DFT results

monoclinic Ca2BeIrO6 (space group Pc); r²SCAN; atomic volume 11 Å^3/atom